Crystal & Case & Functional & Remark & Si 2p core-level shift with respect to the mean binding energy in the interior of a-SiO$_2$ without the defect [eV] \\
\hline
amorphous SiO$_2$ with an orthorhombic Hf$_{0.5}$Zr$_{0.5}$O$_2$(100) overlayer & Si atom (bonded to 4 O at 1.58 to 1.64 Å; 3.9 Å from the defect's centre; 0.5 Å into the amorphous SiO2 from the interface) at interstitial H (charge +1; 1.0 Å into the amorphous SiO2 from the interface) in a stack & HSE06 ΔSCF & atoms' shifts narrowly missed their lab check; one small model of the interface; the alloy is an ordered stand-in; the frozen core made Si's shifts 12% too large in test molecules & -0.51 \\